Simulation summary

Task: estimate the a mean-field microkinetic model on RPBE//rev-vdW-DF2 (worse than guessing on published processes) result for the Rh(CH2CHCH2)(CO)2/purge/SiH4/purge/H2/purge sequence for thermal RhSi ALD on MnP-structured RhSi(011) with Si termination (cell axes b < a < c) (doses: 10 Pa for 2 s then 100 Pa for 10 s then 100 Pa for 10 s, with 5 s purges) (remark: this model missed its lab check; growth from the precursor alone may be false; the model has no sink for the precursor's carbon, so any that stays limits growth; self-limited growth).
Answer: net Rh growth per cycle (100 °C) 0.50 atoms/nm², net Si growth per cycle (100 °C) 0.51 atoms/nm², net Rh growth per cycle (200 °C) 6.4 atoms/nm² and net Si growth per cycle (200 °C) 7.5 atoms/nm²

Q: What does a mean-field microkinetic model on optB88-vdW//rev-vdW-DF2 (worse than guessing on published processes) give for thermal ALD growth of Rh on the (211) face of rhodium by successive exposures to (η5-cyclopentadienyl)bis(η2-ethene)rhodium, O2 and H2 (doses: 10 Pa for 2 s then 100 Pa for 10 s then 100 Pa for 10 s, with 5 s purges) (remark: this model missed its lab check; every site acts as a step edge in the model; the precursor already loosens a ligand as it lands; the model has no sink for the precursor's carbon, so any that stays limits growth; saturation is unsure, as dense layers rebuild the surface; no growth of Rh; that may be false, as this functional puts deposition too far uphill)?
A: The net Rh growth per cycle (100 °C) is 0.00 atoms/nm².